DFT results

orthorhombic Y2Mo3O12 in Pbcn, #60 by r2SCAN meta-GGA → bulk modulus 31 GPa
La2OSe2 in P21/c, #14, (011) surface by r2SCAN meta-GGA → semilocal electron affinity χ = E_vac − E_C 2.55 eV, ionisation energy I at the semilocal level 5.04 eV
Ca2TiSnO6 in P21/c, #14 by HSE06 hybrid DFT → calculated direct band gap 4.12 eV, calculated E_g (with SOC) 4.07 eV, D_calc 4.86 g/cm3, decomposition energy ΔE_d (compound minus competing phases) 10 meV atom⁻¹
Ce3GeTe2 in C2/m, #12, (001) surface by r2SCAN meta-GGA (remark: on (001), with the saddle 0.09 eV below the gas) → DFT-r2SCAN reaction barrier for NH3 dissociation starting from the free molecule and clean surface 0.00 eV
TlSbSeS in P-1, #2 by r2SCAN+rVV10 → D_calc 6.56 g/cm3, decomposition energy ΔE_d (compound minus competing phases) 7 meV atom⁻¹, E_coh 3.13 eV atom⁻¹
PbFCl-type BaBrF by r2SCAN meta-GGA → magnetic moment per atom 0.00 μB/atom
Cu4ZrTe4 in P-43m, #215 by HSE06 hybrid DFT → calculated energy band gap 2.03 eV
Zr2B in I4/mcm, #140 by r2SCAN meta-GGA → cell volume per atom 16.5 Å3/atom